DFT results

A Zn atom (bonded to 4 O; 3.20 Å from the defect) at interstitial H (charge -1; as H on metal; nearest metals Zn at 1.8 Å, In at 1.9 Å, Zn at 2.9 Å, Ga at 3.0 Å and Zn at 3.2 Å) in amorphous In-Ga-Zn oxide (In:Ga:Zn = 1:1:2) was studied in LAK on r2SCAN geometries (remark: such values missed their lab check; a learned potential made the glass; usually not the lowest form at this charge; the sign means little, as η is near 1), where its ⁶⁷Zn quadrupole coupling constant (C_Q) equals -22.8 MHz.